Calculations on the reaction Rh(C2H4)2Cp(g) + 5 NH3(g) → Rh(s) + 2 C2H4(g) + 5 HCN(g) + 15/2 H2(g) with optB88-vdW//rev-vdW-DF2 (remark: this method missed its lab check, putting depositions too far uphill) yield a ΔE_rxn (electronic) of 9.76 eV, a reaction Gibbs energy at 200 °C with all gaseous species at partial pressures of 1 bar of 2.32 eV, a reaction Gibbs energy at 300 °C with all gaseous species at partial pressures of 1 bar of 1.15 eV and a reaction Gibbs energy at 400 °C with all gaseous species at partial pressures of 1 bar of -0.03 eV.